[r²SCAN] SrBi2 in Cmcm, orthorhombic, lattice fixed to that of CaBi2: mean nearest-neighbour distance = 3.259 Å, ⟨d⟩ from the Sr site to its 12 NNs = 3.590 Å
[GGA-PBE] PdNb2S6, sheet, strained +1.2% along both in-plane axes: mean nearest-neighbour distance = 2.421 Å, geometric thickness (center to center of the outermost atoms) = 3.616 Å, smallest first-neighbour distance of niobium = 2.495 Å, distance from Nb to its farthest first-shell neighbor = 2.628 Å